| formula | space group | case | method | dNN(Ge–Se) at q = +4 [Å] | off-centre displacement of the Ge atom at charge +4 [Å] | dNN(Ge–Zn) at q = +2 [Å] | off-centre displacement of the Ge atom at charge +2 [Å] | dNN(Ge–Zn) at q = +1 [Å] | off-centre displacement of the Ge atom at charge +1 [Å] |
|---|---|---|---|---|---|---|---|---|---|
| ordered Mg0.125Zn0.875Se | F-43m | Ge-for-Se substitution, site 16e of an ordered alloy, 4 Zn neighbours, ⟨d⟩ = 2.47 Å | HSE06 | 2.56 | 1.99 | 2.43 | 1.14 | 2.66 | 0.02 |